bare Pd(111), surface Pd atom (bonded to 9 Pd, and to O of the adsorbate; 0.1 Å above the adsorbate-free surface's top heavy atom) beside the adsorbed product of the step MoO2Cl2 → MoO2Cl* + Cl*, coverage 0.95 per nm² / RPBE ΔSCF on r²SCAN+rVV10 geometries (remark: its lab check passed, but had no case like this; the product may have lower forms) / Pd 3d5/2 binding energy (referenced to the Fermi level, calibrated to one measured line): 335.03 eV / ΔBE(Pd 3d5/2) vs. the substrate peak: -0.05 eV